rhombohedral Bi2Te3 (R-3m), +1.6% uniaxial strain along [0001] by LDA (remark: doubtful: the gap is so narrow that the bands may be inverted) -> electron effective mass 0.08 mₑ; vs expt.: unstrained Bi2Te3 (tetradymite, R-3m): electron mass = 0.58 m_e (density-of-states)
K2PdSe2 (Cmc21) by OFR2 -> electron effective mass 0.66 mₑ
Sr2Zr3O8 (C2/m), at 12 GPa by HSE06 -> electron effective mass 1.13 mₑ
rhombohedral InTlCl6 (R-3) by LDA -> electron effective mass 0.39 mₑ